Simulation summary

Formula	Space group	System	Functional	Result
zinc peroxide	Pa-3	Pd_Zn center, 1 in 16	hybrid DFT (HSE06)	substitutional energy 2.65 eV
Hf4 Nb1 Zn5	P4/mmm	(101) surface plane, 9.8 Å film	DFT (r2SCAN)	surface energy σ 2.07 J/m2
As1 B4 N1 P2	Cm	(010) surface plane, 6.1 Å film	DFT (PBEsol)	E_vac − E_CBM 4.56 eV
Ag4 Cu1	C2/c	(110) surface plane, 8.7 Å film	hybrid DFT (HSE06)	vacuum work function 4.12 eV